DFT results

Formula, System, Theory, Remark, Result
H2PO4⁻-mediated hydrolysis of the Si–O linkage in the SiO2 model compound Si(OSiH3)(OH)2-OSiH3 under aqueous conditions, "3 extra explicit H2O, [etchant] = 1 M, associative alternative to the lowest pathway found", LC-ωPBE-D3(BJ)/SMD//B3LYP-D4, this method missed its lab check, "free energy of activation ΔG_act (25 °C, max. rise from reactants or any prior minimum) 63.7 kJ mol⁻¹"
appearance of F⁺ from gaseous RuF(CO)2 under electron impact (co-products: Ru(CO)2 + 2 e⁻), -, CCSD(T)//ωB97X-D3(BJ), not checked against measurements, minimum energy thermochemically required for the reaction at 0 K 22.04 eV